Computed values

| Crystal | Case | Functional | Remark | Result |
|---|---|---|---|---|
| gaseous Nb((CH3)3CN)(N(CH3)2)3 | 10 Pa partial pressure, N$_2$ buffer gas at 100 Pa | unimolecular rate theory on r²SCAN-D4//PBE0-D3(BJ) | the same calculation in ωB97M-V missed its lab check on main-group rates | upper bound on the total one-step unimolecular decomposition rate constant, as log10(k/s⁻¹), at 300 °C -1.8; upper bound on the total one-step unimolecular decomposition rate constant, as log10(k/s⁻¹), at 400 °C 1.4 |
| gaseous CHCCHCCO | 10 Pa in 100 Pa of N2 | unimolecular rate theory on ωB97M(2)//PBE0-D3(BJ) | the same calculation in ωB97M-V missed its lab check on main-group rates; faster routes may be missing | upper bound on the total one-step unimolecular decomposition rate constant, as log10(k/s⁻¹), at 100 °C -32.2; upper bound on the total one-step unimolecular decomposition rate constant, as log10(k/s⁻¹), at 200 °C -21.8; upper bound on the total one-step unimolecular decomposition rate constant, as log10(k/s⁻¹), at 300 °C -15.1; upper bound on the total one-step unimolecular decomposition rate constant, as log10(k/s⁻¹), at 400 °C -10.3; temperature at which the upper bound on the total single-step unimolecular decomposition rate constant reaches 0.01 s⁻¹ 700 °C |
| gaseous CH3C(CH2)CH3 | 10 Pa in 100 Pa of N2 | unimolecular rate theory on CCSD(T)//PBE0-D3(BJ) | the same calculation in ωB97M-V missed its lab check on main-group rates; faster routes may be missing | upper bound on the total one-step unimolecular decomposition rate constant, as log10(k/s⁻¹), at 100 °C -34.9; upper bound on the total one-step unimolecular decomposition rate constant, as log10(k/s⁻¹), at 200 °C -23.9; upper bound on the total one-step unimolecular decomposition rate constant, as log10(k/s⁻¹), at 300 °C -16.7; upper bound on the total one-step unimolecular decomposition rate constant, as log10(k/s⁻¹), at 400 °C -11.7 |